Nb1 Pt1 Si1 (P4/nmm) by PBEsol => resistivity at 300 K 32 μΩ cm
At3 Ga2 (I4₁/amd), +1.5% isotropic strain within the (110) plane by PBEsol (remark: doubtful) => density of states within about 0.2 eV of the Fermi level 0.131 states/eV per atom